Calculated properties

Q: What does GGA-PBE give for tetragonal Fe₃Co₂Ni (space group No. 123)?
A: The average DOS within approximately ±0.2 eV of the Fermi level is 1.027 states/eV per atom, the spin polarization around the Fermi energy is -73.05 % and the largest single-site spin moment (m_max) is 2.762 Bohr magnetons.